First-principles data

Q: What does PBEsol give for Mn2Mo2Cr3Ru [Pmmm] (at 3 GPa) (remark: doubtful)?
A: The electronic DOS in a window of about ±0.2 eV centered on the Fermi energy is 1.026 states/eV per atom, the spin polarisation of the electronic states near the Fermi level is 27.13 % and the largest atomic spin magnetic moment is 2.747 Bohr magnetons.

Q: What does PET-OMat-S (machine-learned potential) give for orthorhombic Ir₃Pd [#59]?
A: The bulk modulus B is 290 GPa.

Q: What does PBEsol give for monoclinic TiNbSi₄ [#12] (biaxial ε∥ = +3%, (001) plane)?
A: The V/N is 15 Å³ per atom.

Task: estimate the PET-OMAD-S (machine-learned potential) result for monoclinic K₄HClBr₂ [#10].
Answer: ΔHf -1.5 eV per atom

Q: What does r2SCAN give for hexagonal Nb₃Ir₃Ge₂Si [#189] (remark: doubtful: it includes the strain energy of another functional's geometry)?
A: The ΔHf is -0.6 eV per atom.

Q: What does AM05 give for tetragonal HfNbF₆ [#123] (P4/mmm ordering, 67% unlike pairs)?
A: The V/N is 18 Å³ per atom.

Task: estimate the MEAM (force field) result for rhombohedral Mn₆Co₇ [#166] (remark: without LO-TO splitting).
Answer: highest phonon wavenumber at q = 0 (without LO–TO splitting) 381 cm^-1

Q: What does PET-OMat-S (machine-learned potential) give for orthorhombic VMoNi₁₄ [#44]?
A: The ΔHf is -0.1 eV per atom.

Task: estimate the r2SCAN result for Hg2Ge2PAs3 [C2].
Answer: distance from arsenic to the closest atom in its first coordination shell 2.437 angstrom and first-shell As bond distance (max.) 2.660 angstrom

Q: What does HSE06 give for Cs2N3Br [P4/mbm] (remark: doubtful)?
A: The reciprocal of the direction-averaged inverse hole effective mass is 3.881 m_0.

Task: estimate the r2SCAN result for VZr2NbO8 [Cmm2].
Answer: magnetic moment 0.2 Bohr magnetons per atom

Task: estimate the PBEsol result for tetragonal Sc₅PtAu₄ [#123].
Answer: V/N 19 Å³ per atom

Q: What does mBEEF give for rhombohedral AgCu₂In₄ [#166]?
A: The electronic DOS in a window of about ±0.2 eV centered on the Fermi energy is 0.348 states/eV per atom.

Task: estimate the r2SCAN result for orthorhombic YIn₃AlN₅ [#44].
Answer: reciprocal of the direction-averaged inverse hole effective mass 0.639 m_0, G_VRH 49.62 GPa, Young's modulus (Voigt–Reuss–Hill average) 133.5 GPa, isotropic Poisson ratio (VRH) 0.346 and aggregate compressional wave velocity VP 5.967 km/s

Q: What does MACE-MPA-0 (machine-learned potential) give for monoclinic Pd₂CoSn₄ [#12]?
A: The G_VRH is 23.67 GPa, the Young's modulus (Voigt–Reuss–Hill average) is 63.95 GPa, the isotropic Poisson ratio (VRH) is 0.351, the aggregate compressional wave velocity VP is 3.449 km/s, the transverse wave speed cT in a polycrystalline solid is 1.653 km/s and the Debye temperature from elastic wave velocities is 202.4 K.

Task: estimate the mTASK result for rhombohedral TiSHCl [#160] (constrained to the ZrSHCl lattice).
Answer: theoretical band gap Eg 1.7 eV

Task: estimate the PBEsol result for KNaPo [P4/nmm] (remark: doubtful).
Answer: reciprocal of the direction-averaged inverse hole effective mass 0.448 m_0

Task: estimate the r2SCAN result for tetragonal Nb₈Mo [#139].
Answer: unit cell dimension a 9.867 angstrom, c-axis length 3.273 angstrom, D_calc 8.746 g/cm³ and average nearest-neighbor distance ⟨dNN⟩ 2.818 angstrom

Task: estimate the PBEsol result for monoclinic Rb₂Al₂BiAsH₂ [#6] (ε_[010] = -1.6%, uniaxial).
Answer: elastic strain energy 1.146 meV/atom and tension-positive uniaxial stress -0.874 GPa

Task: estimate the PET-OMAD-S (machine-learned potential) result for orthorhombic Zr₃NbSi₂ [#63] (remark: without LO-TO splitting).
Answer: highest phonon wavenumber at q = 0 (without LO–TO splitting) 342 cm^-1

Q: What does DSH+SOC give for monoclinic Cs₂CaZn₂S₄ [#12] (ε = +2% along [010], all other strain components zero)?
A: The theoretical min. direct gap is 4.460 eV.

Task: estimate the SevenNet-0 (machine-learned potential) result for tetragonal YSc₂InC [#123].
Answer: V/N 21 Å³ per atom

Q: What does PBEsol give for monoclinic Ba₄SbBr₅ [#12]?
A: The bulk modulus B is 22 GPa.

Task: estimate the PET-OMat-S (machine-learned potential) result for Ti9In2GaN3 [P-3m1].
Answer: V/N 15 Å³ per atom